{"formula": "InGaZnO4 (amorphous, quench rate = 270 K/ps)", "case": "H atom (of a hydroxyl; nearest O at 0.969 and 2.25 Å; its O has In at 2.16 Å (which has 6 O), In at 2.25 Å (6 O), Zn at 2.26 Å (5 O), Zn at 2.45 Å (5 O)) at interstitial H (charge +1; as a hydroxyl; nearest metals In at 2.5 Å, Zn at 2.5 Å, Zn at 2.7 Å, Zn at 2.7 Å and In at 2.7 Å)", "xc": "r2SCAN", "remark": "such values missed their lab check, which had only other elements; a learned potential made the glass", "C_Q(²H) [MHz]": 0.288, "quadrupole asymmetry parameter η": 0.03}
{"formula": "tBuNHNH2 adsorbed on α-cristobalite SiO2(101) with 4.9 single silanols per nm²", "case": "molecularly adsorbed at 0.61 per nm²", "xc": "ωB97M-V//r2SCAN+rVV10", "remark": "the same calculation in r2SCAN+rVV10 missed its lab check", "E_slab+ads − E_slab − E_ads,free [eV]": -0.96}